Zr$_5$Al$_3$ (P6$_3$/mcm, No. 193); DFT-r2SCAN; theoretical band gap 0.00 eV
YAu$_3$ (Pmmn, No. 59); DFT-r2SCAN; theoretical band gap 0.00 eV
KCoFe(PO4)2 (P21/c); DFT-HSE06; theoretical band gap 3.00 eV
La3TaO7 (P-1); GW (G0W0@r2SCAN); theoretical band gap 5.73 eV; vs expt.: La3TaO7 (orthorhombic weberite, Cmcm): band gap = 4.6 eV
LaCo4Si (Cmmm); DFT-r2SCAN; theoretical band gap 0.00 eV
Cs2Pb(OH)6 (R-3); DFT-HSE06; theoretical band gap 3.85 eV
MnAt$_2$O$_6$ (P2$_1$, No. 4); DFT-HSE06; theoretical band gap 2.65 eV
C4H5AgN4O3 (P2_1); DFT-HSE06; theoretical band gap 3.30 eV
AgCoI$_4$ (I$\bar{4}$, No. 82); DFT-HSE06; theoretical band gap 0.00 eV
RbEu$_2$I$_5$ (P2$_1$/c, No. 14); DFT-HSE06; theoretical band gap 3.52 eV
Y4BCl6 (Pbam); DFT-HSE06; theoretical band gap 0.00 eV
Rb2Cr2O7 (P21/c); DFT-HSE06; theoretical band gap 4.35 eV
MnAu$_2$F$_8$ (P2$_1$/c, No. 14); r2SCAN+U; theoretical band gap 1.51 eV
Rb3Pa3US8 (R-3m); DFT-HSE06; theoretical band gap 0.00 eV
CsAgSiAs$_2$ (Cmme, No. 67); DFT-HSE06; theoretical band gap 1.10 eV
GeI$_3$Br$_4$ (Amm2, No. 38); r2SCAN+rVV10; theoretical band gap 0.00 eV
BaIn2Te2Se2 (Cccm); DFT-HSE06; theoretical band gap 2.31 eV
Zr$_2$SbSe$_6$ (C2/m, No. 12); r2SCAN+rVV10; theoretical band gap 0.00 eV
SRO (Cm, No. 8); GW (G0W0@HSE06); theoretical band gap 1.13 eV; vs expt.: SrRuO3 (phase not stated): band gap = 0 eV (metallic, no gap)
Cs$_2$AuBr$_5$ (I4mm, No. 107); r2SCAN+rVV10; theoretical band gap 1.03 eV
vacancy-ordered double perovskite Cs$_2$CrI$_6$; DFT-HSE06; theoretical band gap 0.00 eV
PbCuPuS3 (P2_1/m); DFT-HSE06; theoretical band gap 1.89 eV
BaSr$_2$MgSi$_2$O$_8$ (P$\bar{3}$m1, No. 164); DFT-HSE06; theoretical band gap 6.66 eV
NiAgAu (P4/nmm, No. 129); DFT-HSE06; theoretical band gap 0.00 eV
CsKNbCl$_6$ (P$\bar{3}$1c, No. 163); DFT-HSE06; theoretical band gap 1.66 eV
Fr2EuCl4 (I4/mmm); DFT-HSE06; theoretical band gap 2.61 eV
ZnCm2TiO6 (P21/c); DFT-r2SCAN; theoretical band gap 3.10 eV
Y$_2$Ni$_3$AuSn$_4$ (P$\bar{4}$m2, No. 115); DFT-r2SCAN; theoretical band gap 0.00 eV
β-molybdenum disilicide (P6$_2$22, No. 180); DFT-r2SCAN; theoretical band gap 0.16 eV
LiTl2TbCl6 (P2_1/c); DFT-HSE06 (remark: 4f levels left out); theoretical band gap 5.16 eV
Na2CuGaF7 (C2/c); DFT-HSE06; theoretical band gap 4.66 eV
Hf$_2$Ir$_3$In$_2$ (R$\bar{3}$m, No. 166); DFT-r2SCAN; theoretical band gap 0.00 eV